r²SCAN on HSE06 geometries predicts that the Hf-O pair (Hf_Si–O_i) in α-quartz silica (charge +2, spin 1, about C1 symmetry, nucleus: O with 1 O at 1.22 Å, part of the defect and with the most spin) has a ¹⁷O C_Q of -8.72 MHz and a net unpaired spin inside the atomic Voronoi polyhedron of 1.132 electrons.
optB88-vdW//rev-vdW-DF2 gives the decomposition of surface-bound MoOCl3 to surface-bound MoOCl2 and Cl on Mo(110) with 10.7 coadsorbed CO per nm² (slab cell with a surface area of 1.12 nm²) (remark: the same calculation in rev-vdW-DF2 missed its lab check on clean surfaces' barriers; an adsorbed state may be short-lived; it may split as it lands; the saddle has no imaginary mode on a rigid slab; the top lies below the separated reactants or products) an E_a from the adsorbed reactant of -0.07 eV.
r²SCAN+rVV10 on r²SCAN geometries gives one impact of a neutral 25 eV Ar atom on OH-bearing amorphous HfO2 with 6.7 OH per nm² (perpendicular impact, aimed 1.81 Å laterally from a H atom 0.8 Å beneath the top and 1.95 Å from an O atom 1.2 Å beneath the top, 0 K slab, at the instant of greatest force on the projectile) (remark: not checked against measurements; one trajectory, not a mean; a learned potential made the glass) a potential energy U, with U = 0 for the slab at rest and the projectile infinitely far away of 13.06 eV.
PBEsol ΔSCF on r²SCAN+rVV10 geometries gives a C atom (bonded to 3 H and C; one of 6 alike) of intact adsorbed W(NtBu)2(NMe2)2 on clean (111) surface of copper (areal coverage of 0.67 per square nanometer) (remark: its lab check passed, but had no case like this; the hole is probably overscreened in this small cell; a charge-transfer final state, so the main line may lie higher) a C 1s core-level binding energy relative to E_F (calibrated against one experimental peak) of 285.18 eV.
LAK ΔSCF on r²SCAN geometries predicts that an In atom (with a share of the trapped electrons; neighbours O at 2.13, 2.19 and 2.28 Å; nearest metal Ga at 3.42 Å; 2.4 Å from the defect) at interstitial H (charge -1; as a hydroxyl; nearest metals In at 2.4 Å, Ga at 2.4 Å, Ga at 2.5 Å, Ga at 2.8 Å and Ga at 3.1 Å) in amorphous In-Ga-O with In:Ga = 1:1 (remark: not checked against measurements; a learned potential made the glass; it may ionize in a larger cell; metals trap two of the electrons, and in HSE06 such forms are almost never as stable as charge +1; without the cell's charged background, about 0.2 eV higher per unit of positive charge) has an In 3d core-level binding energy shift relative to the In average in the defect-free film of -0.98 eV.
r²SCAN+rVV10//rev-vdW-DF2 predicts that Pt(CH3)3Cp adsorbed on Pt(111) (remark: the same calculation in rev-vdW-DF2 missed its lab check on binding energies) has a ΔG_ads (harmonic approximation, 200 °C, 10 Pa) of -0.27 eV, a ΔG_ads (harmonic approximation, 300 °C, 10 Pa) of 0.02 eV and a ΔG_ads (harmonic approximation, 400 °C, 10 Pa) of 0.30 eV.
ωB97M-V/SMD//B3LYP-D4 gives hydrated F⁻ and NH4⁺ cleaving the Ge-Ge bond of GeH(GeH3)(OH)-GeH3, a cluster model of Ge (3 extra explicit H2O, [preassociated etchant] = 1 M, direct route, no adduct) (remark: this method missed its lab check; ωB97M-V's barriers for Ge and SiGe are far above those from measured etch rates) a maximum Gibbs energy rise from the reactants or any minimum to a later transition state at 25 °C of 123.9 kJ/mol and a log₁₀(k_TST/s⁻¹) per bond (25 °C, [preassociated etchant] = 1 M) of -8.9.
HSE06 predicts that the F-Ta pair (F_O–Ta_Hf) in ordered Hf0.5Zr0.5O2 in Pc, #7 (atomically ordered alloy, global-minimum geometry for each charge state q) (remark: the pair may not be bound; the supercell may bias an open shell's anisotropy; not checked against measurements) has a formation enthalpy change ΔH_f of the defect (q = +1, E_F = E_VBM) at -1.5% hydrostatic volumetric strain of -21 meV, a formation enthalpy change ΔH_f of the defect (q = +1, E_F = E_VBM) at +1.5% hydrostatic volumetric strain of 15 meV, a strain-induced shift in formation energy under -2% in-plane biaxial strain on (001), q = +1, E_F = E_VBM of -56 meV, a strain-induced shift in formation energy under +2% in-plane biaxial strain on (001), q = +1, E_F = E_VBM of -6 meV, a strain-induced shift in formation energy for charge state q = +1 with E_F at the valence band maximum, uniaxial stress along [100], ε = -1% of 5 meV and a strain-induced shift in formation energy for charge state q = +1 with E_F at the valence band maximum, uniaxial stress along [100], ε = +1% of -6 meV.
ωB97M-V/SMD//B3LYP-D4 gives aqueous Ti–N bond cleavage by H2O2 (O–O bond intact) in the TiF3-NH2 cluster model of an oxidized titanium nitride surface (3 additional explicit H₂O, etchant at 1 mol L⁻¹, path starting with binding of the new group at the metal center) (remark: this method missed its lab check; the metal has fewer neighbors than in many solids, so may react far more easily than its film; the metal may hold too few waters; ωB97M-V's barriers on metals are below measured ones) a maximum Gibbs energy rise from the reactants or any minimum to a later transition state at 25 °C of 44.3 kJ/mol and a log10 k (Eyring, per bond, k in s⁻¹, 25 °C, 1 M etchant) of 5.0.
r²SCAN ΔSCF on r²SCAN+rVV10 geometries predicts that a Cl atom (bonded to 3 Co of the surface) of the adsorbed product of the step BCl3 → BCl2* + Cl* on bare Co(0001) (coverage 1.19 per nm²) (remark: not checked against measurements; the product may have lower forms) has a BE(Cl 2p3/2) + Φ(adsorbate-free surface) − BE(Cl 2p3/2, Cl bonded to B in BCl3 gas) of -3.18 eV, a Cl 2p3/2 BE shift, initial-state part (adsorbate-free surface WF added, reference: Cl bonded to B in gas-phase BCl3) of 0.28 eV and a Cl 2p3/2 BE shift due to final-state effects, referenced to Cl bound to B in BCl3 vapor (WF of the adsorbate-free surface added to the BE) of -3.46 eV.
r²SCAN+rVV10 predicts that the reaction Si-O + HCl → Si-Cl + H-O of one molecule with one Si-O bond in Hf2Si2O5N2 in non-crystalline form (one bond selected for low E_TS, r = 1.61 Å, θ(Si–O–Si) = 176°, nearest neighbors of attacked Si: 3 O and 1 N, of leaving O: 2 Si) (remark: this method missed its lab check on reaction energies; a learned potential made the glass; the search is unsure in glasses with a metal; the attacked bond doesn't fully break) has a reaction Gibbs energy at 25 °C and 1 bar partial pressure of each gas of 0.84 eV, a reaction Gibbs energy at 400 °C and 1 bar partial pressure of each gas of 1.45 eV and a reaction Gibbs energy at 900 °C and 1 bar partial pressure of each gas of 2.24 eV.
RPBE predicts that interstitial F at the coincidence heterointerface joining Si-terminated NiSi2(111) to N-terminated TiN(111) (solute coverage 1 atom per 0.88 nm², 7:12 coincidence cell, 10.9° rotation, TiN strained -2.8% and -2.8%) (remark: not checked against measurements; an idealized interface, with no sites tried inside the TiN) has a lowest segregation energy relative to an interstitial site in bulk NiSi2 (negative = favored) of -2.13 eV.
r²SCAN+rVV10 predicts that the ligand transfer F* + AlCl2(CH3) → Cl* + AlFCl(CH3), which hands Cl to a top Sc atom (originally bonded to 5 F) on fivefold site of ScF3(100) (1.62 nm² slab cell) (remark: not checked against measurements) has a ΔE_ads before reaction (negative if bound) of -3.01 eV and a ΔE_rxn (separated reactants → separated products) of -0.20 eV.
PBEsol on HSE06 geometries gives Nb on the Ga site in GaP (gallium phosphide) (charge +1, spin 1/2, about D2d symmetry, nucleus: P with 4 Ga at 2.35 to 2.36 Å, 5.96 Å from the atom with the most spin, mean of 8 alike) a net unpaired spin inside the atomic Voronoi polyhedron of 0.004 electrons.
HSE06-D3(BJ)//r²SCAN+rVV10 with a ωB97M-V cluster correction predicts that the etch step (*N)SiF3 + COF2(g) → *N(COF) + SiF4(g) (COF2 breaking the last Si-N back bond; once the site has reacted with 2 HF; the site also has a dative bond) on β-Si3N4(0001) with 6.0 NH2 and 6.0 NH per nm² (1.50 nm² cell) (remark: not checked against measurements; other bonds change too; the by-product is still bonded; the reference surface relaxed to a lower form) has an adsorbed product complex energy with respect to the isolated reactants of -1.07 eV and a desorption energy of the gas-phase product of 0.11 eV.
LDA predicts that polar orthorhombic (Pca21) HfO2 with Ba on 3.12% of the cation sites and Ta on 6.25% of the cation sites (stress-free, one quasi-random Hf29Ta2BaO64 cell) (remark: not checked against measurements) has an average high-frequency dielectric constant ε_∞ of 5.23.
LAK on r²SCAN geometries predicts that a Zn atom (bonded to 4 O; 3.66 Å from the defect) at an O vacancy with one H 2.8 Å away (charge -1; as H on metal; the missing O was bonded to 3 Ga; the metals nearest to the vacant site are Ga at 1.5 Å, Ga at 1.6 Å, Ga at 2.5 Å, Zn at 3.3 Å and Zn at 3.7 Å) in amorphous Ga-Zn oxide (Ga:Zn = 1:2) (remark: such values missed their lab check; a learned potential made the glass; metals trap two of the electrons, and in HSE06 such forms are almost never as stable as charge +1) has a ⁶⁷Zn C_Q of 26.7 MHz.
RPBE//rev-vdW-DF2 predicts that the reaction cyclo[CCHCHCHCH]* → CHCHCHCHC* on Al/Cu-terminated η2-CuAl(001) (axes b < c < a) has an E_a from the adsorbed reactant of 2.61 eV.
r2SCAN gives Ar bound to the Al vacancy in RhAl (rhodium aluminide) in Pm-3m, #221 (Ar with 8 Rh and 6 Al neighbors) a smallest ħω of the three localized Ar modes in a rigid host lattice of 31 meV, an Ar vibrational energy ħω (middle of three modes, frozen host lattice) of 31 meV and a highest vibrational mode energy ħω of Ar (host atoms fixed) of 31 meV.
PBEsol ΔSCF on r²SCAN+rVV10 geometries predicts that an N atom (in C4H12GaN2; bonded to 2 C and Ga, and to Zn of the surface) of the adsorbed product of the step O-H* + Ga(NMe2)3 → O-Ga(NMe2)2* + HNMe2 on hydroxyl-covered wurtzite-type ZnO(0001) bearing 5.6 bridge-bonded OH groups per square nanometer (areal coverage of 0.92 per square nanometer) (remark: not checked against measurements; the slab has an unscreened polarization field; the product may have lower forms) has a core-level N 1s binding-energy shift (relative to N bonded to 2 C and Ga in gaseous Ga(NMe2)3) of -1.82 eV.
r2SCAN predicts that Mg on Si's site next to a vacancy of C in 4H-SiC in P63mc (4H polytype, charge -2, Cs symmetry, local vibrational mode: the 2nd highest of 3, mostly of atoms other than the defect's Mg, in a phonon gap) (remark: its lab check passed, but had no case like this) has a ν_harm of 689 1/cm and a harmonic vibrational wavenumber after ²⁴Mg → ²⁶Mg substitution of the defect Mg atom of 688 1/cm.
HSE06 band edges on the r²SCAN+rVV10 line-up gives a shorted capacitor of tetragonal (P4mm) PbTiO3 (001) on SrO-ended SrRuO3(001) and under Ag(001) (17 cation planes thick, ending in TiO2, cubic perovskite SrRuO3 and fcc Ag strained to fit the film, abrupt single-domain model, polarized away from the top interface, reached by spontaneous reversal from the opposite polarity) (remark: this method missed its lab check; the top electrode is strained by up to 5.0%; sensitive to the k-mesh; carriers spilled into the film in r2SCAN+rVV10, so barriers and fields reflect a pinned band edge, not the interface) an electron injection barrier at the electrode from which the polarization points away of 1.36 eV, an electron Schottky barrier height with polarization pointing toward the interface of 0.15 eV, a Φ_p (P pointing away from the interface) of 1.52 eV and a hole Schottky barrier height with polarization pointing toward the interface of 2.72 eV.
rev-vdW-DF2//r²SCAN+rVV10 predicts that the reaction AsH3(g) → AsH2* + H* (dissociative adsorption; AsH2 goes to the Al atom and H to the N atom) at two bonded surface atoms (bare Al and bare N) on clean AlN(11-20) surface (A_cell = 1.07 nm²) (remark: r2SCAN+rVV10 missed its lab check on barriers; a higher saddle may lie on the way) has an E_act (adsorbed reactants → TS) of 0.95 eV, an E_TS relative to the separated reactants of 0.16 eV and a barrier ΔE‡ to the back reaction of 1.50 eV.
PBE0-D3(BJ)/SMD//B3LYP-D4 with no outer waters predicts that the aqueous conversion of [Hg(C3H4N2)2(H2O)2]²⁺ (distorted seesaw, singlet, ligand bound by 2 ring N, protonated at ring N ×2) to [Hg(C3H4N2)2(H2O)]²⁺ (T-shaped, singlet, ligand bound by 2 ring N, protonated at ring N ×2) (balanced by liquid water; ligand, in any protonation state: pyrazole) (remark: not checked against measurements) has a standard Gibbs free energy change at 25 °C of 1.7 kJ/mol.